Calculated properties

r²SCAN gives Mo1 O3 W1 [No. 161] a calculated bandgap of 0.0 eV.

PBE0@PBE gives MgHgS2 [P-4m2] (at 1 GPa) a calculated bandgap of 2.9 eV.

PBEsol+SOC predicts that Mo3WO8 [Pm-3m] (remark: doubtful: a missing or small moment may come from starting with too little spin, or none) has a calculated bandgap of 0.0 eV.

PBEsol+DMFT predicts that Mn1 Zn4 Zr1 [No. 216] has a calculated bandgap of 0.0 eV.

r2SCAN0 gives Ga1 N4 Sc2 Y1 [No. 6] (lattice parameters set to YIn$_{2}$GaN$_{4}$ values) a calculated bandgap of 4.3 eV.

HSE06 gives As2 In6 N3 P1 [No. 157] (4 GPa) a calculated bandgap of 0.0 eV.

r²SCAN gives ordered In$_{0.4}$Al$_{0.6}$As$_{0.6}$P$_{0.4}$ [No. 44] a calculated bandgap of 1.6 eV.

r²SCAN predicts that Pb1 S2 Se3 Sn4 [No. 44] (1 GPa) has a calculated bandgap of 0.0 eV.

PBEsol predicts that Be1 Mg1 P4 Si2 [No. 82] has a calculated bandgap of 1.2 eV.

TM predicts that NiCu [R-3m] has a calculated bandgap of 0.0 eV.

In experiments on Mo1 Rh2 (ε, hexagonal, P63/mmc), the band gap is 0 eV (a metal, no gap). r2SCAN+rVV10 gives Mo1 Rh2 [No. 71] a calculated bandgap of 0.0 eV.

PBEsol gives Ge2 Lu1 O8 Ta1 [No. 82] a calculated bandgap of 3.4 eV.

HSE06 predicts that half-Heusler TiPtGe (biaxially strained by -1.6% in the (001) plane) has a calculated bandgap of 1.6 eV.

HSE06 predicts that Y4NO3 [Pm-3m] has a calculated bandgap of 0.0 eV.

optB88-vdW gives C1 Hf3 [No. 71] a calculated bandgap of 0.0 eV.

PBE0-1/3 predicts that Ag1 Cd1 Cu1 Ge1 Se4 [No. 82] has a calculated bandgap of 2.1 eV.

r2SCAN+rVV10 predicts that Br5 Cs2 I1 Zr1 [No. 107] (biaxially strained by +0.8% in the (100) plane) has a calculated bandgap of 2.6 eV.

vdW-DF2 predicts that VNO2F6 [Cmmm] (at 3 GPa) has a calculated bandgap of 2.8 eV.

HSE06 predicts that O8 Pt1 Sn3 [No. 71] has a calculated bandgap of 2.2 eV.

HSE06 predicts that Ag1 Au4 Sb3 Sr2 [No. 115] (lattice parameters set to Ba$_{2}$AgAu$_{4}$Sb$_{3}$ values) has a calculated bandgap of 0.0 eV.

GLLB-SC predicts that As1 P1 Pd1 Rb2 [No. 11] (biaxially strained by -2.4% in the (001) plane) has a calculated bandgap of 2.0 eV.

CAM-B3LYP+SOC gives ordered SnS$_{0.2}$Se$_{0.4}$Te$_{0.4}$ [No. 107] (remark: doubtful) a calculated bandgap of 2.4 eV.

Experimentally, unstrained La1 Pt1 Si1 (tI12, I41md) has a band gap of 0 eV (a metal, no gap). r²SCAN gives La1 Pt1 Si1 [No. 109] (biaxially strained by -0.5% in the (001) plane) a calculated bandgap of 0.0 eV.

AM05 gives ordered Y$_{2}$Hf$_{0.5}$Zr$_{0.5}$N$_{3}$ [No. 12] a calculated bandgap of 0.0 eV.